DFT results

Formula & Method & Remark & ΔE_form (ref. SiH4(g) and H2(g)) [eV] \\
\hline
SiH3SiH2 adsorbed on Ru(10-11) & r2SCAN+rVV10//rev-vdW-DF2 & the same calculation in rev-vdW-DF2 missed its lab check; some starts fell apart, so it may be short-lived & -3.06 \\